Simulation summary

With PBEsol+DMFT, we obtain for orthorhombic W₂Co₃Al (space group Cmmm, no. 65) a long-time d-shell moment in the paramagnet (maximum over sites) of 0.203 μB, a maximum instantaneous local moment of a d shell of 1.428 μB and a quasiparticle mass enhancement of 1.307.